{"formula": "amorphous SiO2 surface bearing 4.1 OH groups per nm²", "case": "reaction [C2HN3]H* + RuO4 → [C2HN3]ORuO2(OH)* at a full inhibitor layer of 1,2,4-triazole (bound by triazole + OH* → C2H2N3* + H2O; 3.4 per nm²), surface cell area 1.45 nm², p = 10 Pa", "xc": "transition-state theory on HSE06-D3(BJ)//r2SCAN+rVV10", "remark": "not checked against measurements; one patch of a glass that a learned potential made; the slab has a lower form; with estimated vibrations", "activation energy of the reaction from the adsorbed state, from the local Arrhenius slope at 250 °C [eV]": 1.06, "log10 of the forward rate constant from the adsorbed state (s⁻¹) at 250 °C": 1.4, "log10(k_rev/s⁻¹) at 250 °C": -16.0, "log10 of the reactive sticking coefficient at 250 °C": -10.2}
{"formula": "Rh (rhodium)", "sg": "Fm-3m", "case": "decohesion between adjacent (110) planes, cleaved between atomic layers spaced 1.34 Å apart", "xc": "DFT-r2SCAN", "remark": "r2SCAN probably overstates the clean faces' magnetism", "cohesive stress at a rigid separation of 0.15 Å [GPa]": 19.5, "cohesive stress at a rigid separation of 0.3 Å [GPa]": 29.3, "cohesive stress at a rigid separation of 0.45 Å [GPa]": 33.1, "cohesive stress at a rigid separation of 0.55 Å [GPa]": 33.7, "cohesive stress at a rigid separation of 0.6 Å [GPa]": 33.6, "cohesive stress at a rigid separation of 0.8 Å [GPa]": 31.6}
{"formula": "Mn solute atom at a CSL interface of Cu(111) and W(110)", "case": "energetically most stable site, one solute per 1.11 nm², matched 10:8 in surface cells, 5.3° rotated, W at -0.3% and -2.3% strain", "xc": "DFT-r2SCAN", "remark": "an idealized interface, with no sites tried inside the W", "r_min(Mn–Cu) measured from the solute [Å]": 2.48, "r_min(Mn–W) measured from the solute [Å]": 2.67, "Bader charge of solute Mn [e]": 0.57, "local magnetic moment of the Mn solute from Hirshfeld analysis [μB]": 3.63, "Voronoi cell volume of the Mn solute [Å3]": 12.9}
{"formula": "water attack facilitated by HF(aq) on the SiN_x model cluster Si(NH2)2(OH)-NHSiH3 with rupture of the Si–N bond", "case": "3 additional explicit H₂O, etchant at 1 mol L⁻¹, associative reaction path", "xc": "r2SCAN-D4/SMD//B3LYP-D4", "remark": "this method missed its lab check", "fourth transition-state free energy with respect to infinitely separated reactants (silicon–nitrogen bond cleavage, 25 °C) [kJ/mol]": -18.3, "Gibbs free energy of the product complex relative to the separated reactants at 25 °C [kJ/mol]": -85.5}
{"formula": "reaction Ta(CH3)3Cl2(g) + 7 SiH4(g) → TaSi2(s) + 3 SiH3CH3(g) + 2 SiH3Cl(g) + 13/2 H2(g)", "xc": "CCSD(T) with measured sublimation enthalpies and rev-vdW-DF2's formation energy of the solid", "enthalpy of reaction at 298 K [eV]": -3.91}
{"formula": "a-In–Ga–Zn–O with cation ratio In:Ga:Zn = 2:1:1", "case": "Zn atom (bonded to 5 O; 3.52 Å from the defect) at an O vacancy holding one H (charge +1; as H on metal; the missing O was bonded to 3 In and 1 Zn; nearest metals Zn at 1.9 Å, In at 2.1 Å, In at 2.5 Å, In at 2.6 Å and Zn at 3.5 Å)", "xc": "DFT-r2SCAN", "remark": "such values missed their lab check; a learned potential made the glass; the sign means little, as η is near 1", "nuclear quadrupole coupling constant C_Q of ⁶⁷Zn [MHz]": 7.8, "asymmetry parameter of the nuclear quadrupole interaction": 0.96}
{"formula": "the aqueous cleavage of the Si-Cl bond of SiH(SiH3)2-Cl (a cluster model of silicon after a halogen's etch) by OH⁻", "case": "3 further explicit waters, etchant at 1 mol/L, direct path with no adduct", "xc": "PBE0-D3(BJ)/SMD//B3LYP-D4", "remark": "this method missed its lab check; the change with temperature is unreliable; rough, as its top isn't a saddle", "log10 of the per-bond transition state theory rate in s⁻¹ at 80 °C in 1 M etchant": 5.5}
{"formula": "oxygen vacancy in amorphous In2O3", "case": "180-atom supercell, sample 5", "xc": "DD-PBE0", "remark": "a learned potential made the glass; not checked against measurements", "percolation barrier for migration, referenced to the deepest site, charge +2 [eV]": 1.15}
{"formula": "amorphous Si3N4 with 4.3 NH2 and 4.3 NH per nm²", "case": "reaction N-H* + MoF6 → N-MoF5* + HF, 1.16 nm² cell, gas at 10 Pa", "xc": "transition-state theory on HSE06-D3(BJ)//r2SCAN+rVV10", "remark": "r2SCAN+rVV10 missed its lab check on sticking probabilities; a lower path may exist; its edge-sharing tetrahedra may be unusually reactive; one patch of a glass that a learned potential made; the slab has a lower form", "log10 of the net rate per site in s⁻¹ at 150 °C, ignoring competing reactions": 4.2, "log10 of the net rate per site in s⁻¹ at 250 °C, ignoring competing reactions": 3.5, "log10 of the net rate per site in s⁻¹ at 350 °C, ignoring competing reactions": 2.8, "log10 of the net rate per site in s⁻¹ at 450 °C, ignoring competing reactions": 2.3}
{"formula": "WO2Br2/W(110) adsorption system", "xc": "RPBE//rev-vdW-DF2", "remark": "the same calculation in rev-vdW-DF2 missed its lab check on binding energies; a bond is so stretched that an adsorbate may be little more than its pieces", "adsorption free energy in the harmonic approximation at 200 °C and 10 Pa [eV]": -1.51, "adsorption free energy in the harmonic approximation at 300 °C and 10 Pa [eV]": -1.22, "adsorption free energy in the harmonic approximation at 400 °C and 10 Pa [eV]": -0.93}
{"formula": "amorphous InGaZnO4 (cooled at 270 K/ps)", "case": "Ga atom (neighbours O at 1.80, 1.82 and 1.83 Å; nearest metal Zn at 3.11 Å; 1.75 Å from the defect) with the most spin in its sphere at an O vacancy (charge +1; the missing O was bonded to 1 In, 1 Ga and 2 Zn; nearest metals Ga at 1.8 Å, Zn at 2.1 Å, In at 2.3 Å, Zn at 2.7 Å and Ga at 3.5 Å)", "xc": "HSE06 on r2SCAN geometries", "remark": "not checked against measurements; a learned potential made the glass; it may ionize in a larger cell; this method's Ga and In couplings were 30 to 70% too small in two measured radicals; the isotropic part lacks core polarization; this form is never the stable one in HSE06", "⁶⁹Ga Fermi-contact hyperfine constant [MHz]": 1046, "smallest-magnitude principal value of the ⁶⁹Ga hyperfine tensor [MHz]": 997, "intermediate-magnitude ⁶⁹Ga A-tensor principal component [MHz]": 998, "⁶⁹Ga hyperfine tensor eigenvalue of greatest magnitude [MHz]": 1143}
{"formula": "gas-phase dissociation Nb(NtBu)H3 → Nb(NtBu)H2 + H", "xc": "CCSD(T)//ωB97X-D3(BJ)", "remark": "not checked against measurements; some of this molecule's thresholds have a large triples correction", "bond dissociation energy at 0 K [eV]": 3.08}